compound  system  functional  remark  ΔBE(Ta 4f7/2) vs. the substrate peak [eV]  Ta 4f7/2 initial-state shift vs. the substrate line [eV]  core-hole screening contribution to the Ta 4f7/2 BE shift relative to the substrate signal [eV]
clean cubic TaN(100) in a distorted geometry  surface Ta atom (bonded to 5 N and H, and to C of the adsorbate; 0.7 Å below the adsorbate-free surface's top heavy atom) beside intact adsorbed SiMe2(NMe2)2, adsorbed at an areal density of 0.65/nm²  r²SCAN ΔSCF on r²SCAN+rVV10 geometries  its lab check passed, but had no case like this; the thin slab distorts; the surface is metastable, as it has a lower form; partly dissociated, with a bond stretched by over 18%; the slab is probably too thin, so it may be 0.4 eV off  -0.19  -0.31  0.12